r2SCAN+rVV10 predicts that R-3m Ti5Al2C3(0001)/Fm-3m HfO2(111) (remark: this method failed a lab check: work of separation) has a work of separation of 2.08 J m-2.
r2SCAN+rVV10 predicts that Pnma Cs2S(101)/P21/c HfO2(10-1) has a work of separation of 0.99 J m-2, a shortest nearest-neighbour distance across the interface of 2.60 Å and an interface dipole of -3.78 eV.